Simulation summary

Compound; Space group; Method; Shear elastic modulus [GPa]; Young's modulus [GPa]
alpha-Zn2P2O7; -; r2SCAN meta-GGA; 52; 134
Rb2MgCl4; I4/mmm; r2SCAN+rVV10; 12; 30
CaMg2Ga4; C2/c; r2SCAN meta-GGA; 30; 76
Sm5Ga2Bi; I4/mcm; r2SCAN meta-GGA; 29; 73
La3AlGe; Pmc2_1; DFT (PBEsol); 26; 67
ScTiO; P4/nmm; r2SCAN+rVV10; 77; 199
Tl2Mn3F8; C2/m; r2SCAN+U+rVV10; 8; 23
Fe4Al3Si; I4/mmm; r2SCAN meta-GGA; 80; 191
Na3Y(CO3)3; Ama2; r2SCAN+rVV10; 35; 91
CaB4; P4/mbm; r2SCAN meta-GGA; 122; 287
MgNi7B16O32; C2; r2SCAN+U; 124; 309
CaFe2Si2; I4/mmm; r2SCAN meta-GGA; 67; 162
CuBi; Pmma; r2SCAN+rVV10; 16; 43
HfNiIr2; P4/mmm; r2SCAN meta-GGA; 139; 355
W2NiB2; Immm; r2SCAN meta-GGA; 210; 525
CaIr4Zn8; I4/mmm; r2SCAN meta-GGA; 62; 161
Ti2GeN; P6_3/mmc; r2SCAN meta-GGA; 95; 242
Ba4Rh; Cmmm; r2SCAN+rVV10; 5; 13
Ba2Zr3RuF20; P1; r2SCAN meta-GGA; 18; 47
Ag7ZnCr8Zr8S32; Fmm2; r2SCAN meta-GGA; 26; 71
Nb2Mo; I4/mmm; r2SCAN meta-GGA; 54; 148
Hf15Ti16FeAl16; P-3m1; r2SCAN meta-GGA; 76; 185
Ba2SbH; P4/nmm; r2SCAN+rVV10; 22; 55
PrGa4; Imma; r2SCAN meta-GGA; 38; 97